Computed values

| Formula | expt. | Functional | Remark | Result |
|---|---|---|---|---|
| Pm-3m YB6(110)/P4mm PbTiO3(100) interface | - | r²SCAN+rVV10 with HSE06 band edges | this method failed a lab check: a barrier's change between two metals on one substrate | electron barrier 0.331 eV; hole barrier 2.53 eV |
| Fm-3m Au(111) on I4/m Ba2CaWO6(101), fit 3 | - | r²SCAN+rVV10 with HSE06 band edges | this method failed a lab check: a barrier's change between two metals on one substrate | electron barrier 3.48 eV; hole barrier 0.762 eV |
| monolayer WSe2 on Nb(100) | - | r²SCAN+rVV10 with HSE06 band edges | this method failed a lab check: a barrier's change between two contacts, against spectra | electron barrier 0.589 eV; hole barrier 1.16 eV |
| Pmmn CuTe(001)/P-3m1 La2O3(0001) interface | - | r²SCAN+rVV10 with HSE06 band edges | this method failed a lab check: a barrier's change between two metals on one substrate | electron barrier 3.83 eV; hole barrier 1.44 eV |
| Fm-3m NbN(100) on Pnma NdScO3(100) | - | r²SCAN+rVV10 with HSE06 band edges | this method failed a lab check: a barrier's change between two metals on one substrate; 4f levels left out | electron barrier 1.97 eV; hole barrier 4.15 eV |
| C49-TiSi2/AlAs(110) interface | - | r²SCAN with HSE06 band edges | this method failed a lab check: a barrier's change between two contacts on one III–V crystal; this method failed a lab check: a barrier's change between two nitrides or other such compounds on Si or Ge | electron barrier 0.647 eV; hole barrier 1.35 eV |
| Pnma CoB(110)/Pnma YScO3(001) interface | - | r²SCAN+rVV10 with HSE06 band edges | this method failed a lab check: a barrier's change between two metals on one substrate | electron barrier 2.99 eV; hole barrier 3.31 eV |
| MoSe2 monolayer supported on Pt(111) | - | r²SCAN+rVV10 with HSE06 band edges | this method failed a lab check: a barrier's change between two contacts, against spectra | electron barrier 1.04 eV; hole barrier 0.763 eV |
| Zr on Ga2AsSb(110) | - | r²SCAN with HSE06 band edges | this method failed a lab check: a barrier's change between two contacts on one III–V crystal; this method failed a lab check: a barrier's change between two nitrides or other such compounds on Si or Ge | electron barrier 0.0990 eV; hole barrier 0.313 eV |
| P6/mmm YSi2(11-20) on Pnnm CaCl2(100), fit 4 | - | r²SCAN+rVV10 with HSE06 band edges | this method failed a lab check: a barrier's change between two metals on one substrate | electron barrier 2.42 eV; hole barrier 4.62 eV |
| Ti(0001)/LaOCl(001) (matlockite type) interface | - | r²SCAN+rVV10 with HSE06 band edges | - | electron barrier 1.31 eV |
| Ta(110)/AlF3(11−20) (rhombohedral trifluoride type) interface | - | r²SCAN+rVV10 with HSE06 band edges | - | electron barrier 3.45 eV |
| Im-3m K(110)/C2/c Bi2Se3O10(11-1) interface, coincidence cell 2 | - | r²SCAN+rVV10 with HSE06 band edges | this method failed a lab check: a barrier's change between two metals on one substrate | electron barrier 0.282 eV; hole barrier 4.41 eV |
| Mo(110) on LiTaO3(10−10) (lithium niobate structure) | - | r²SCAN+rVV10 with HSE06 band edges | - | electron barrier 0.931 eV |
| Cr(110)/TiO2(101) (rutile structure) interface | - | r²SCAN+rVV10 with HSE06 band edges | - | electron barrier 0.357 eV |
| Pm-3m TiRe(110)/R3c LiTaO3(11-20) interface | - | r²SCAN+rVV10 with HSE06 band edges | this method failed a lab check: a barrier's change between two metals on one substrate | electron barrier 0.993 eV; hole barrier 4.25 eV |
| I4/mcm Ta5Ge3(110)/P3121 GaAsO4(01-12) interface | - | r²SCAN+rVV10 with HSE06 band edges | this method failed a lab check: a barrier's change between two metals on one substrate | electron barrier 1.19 eV; hole barrier 4.12 eV |
| P4/mmm TiAl(101)/Pnma Sr3SiO(100) interface | - | r²SCAN+rVV10 with HSE06 band edges | this method failed a lab check: a barrier's change between two metals on one substrate | electron barrier 0.850 eV; hole barrier -0.167 eV |
| Pd(001) on Y2Si2O7(111) (thortveitite structure) | - | r²SCAN+rVV10 with HSE06 band edges | - | electron barrier 3.22 eV |
| Fm-3m Al(100)/Cmcm Sr3Sn2O7(100) interface | - | r²SCAN+rVV10 with HSE06 band edges | this method failed a lab check: a barrier's change between two metals on one substrate | electron barrier -0.253 eV; hole barrier 4.38 eV |
| Os on CdS(000-1) | Os on CdS: Schottky barrier for electrons 0.53 eV (300 K, n-type; average where reported values spread) | r²SCAN with HSE06 band edges | this method failed a lab check: a barrier's change between two contacts on one III–V crystal; this method failed a lab check: a barrier's change between two nitrides or other such compounds on Si or Ge | electron barrier 0.587 eV; hole barrier 1.58 eV |
| Au(111)/LaInO3(100) (orthorhombic perovskite type) interface | - | r²SCAN+rVV10 with HSE06 band edges | - | electron barrier 2.01 eV |
| Fm-3m Ag(100)/P4/nmm BiOF(001) interface | - | r²SCAN+rVV10 with HSE06 band edges | this method failed a lab check: a barrier's change between two metals on one substrate | electron barrier 0.663 eV; hole barrier 3.54 eV |
| P63/mcm Hf5Al3N(10-10)/Pnma NaMgF3(010) interface | - | r²SCAN+rVV10 with HSE06 band edges | this method failed a lab check: a barrier's change between two metals on one substrate | electron barrier 2.62 eV; hole barrier 6.99 eV |